First-principles data

Crystal	Symmetry	System	Functional	Result	expt.
TaNbIr6	Fm-3m	-	DFT-PBEsol	bulk modulus K 354 GPa	-
zinc-blende GaP	F-43m	+1.5% biaxial strain in the (001) plane	rSCAN	hole effective mass (harmonic mean over directions) 0.214 m₀; energy relative to the unstrained structure 4.176 meV per atom; average in-plane stress (tensile positive) 2.153 GPa	unstrained GaP (cubic, F-43m): hole mass 0.6 m_e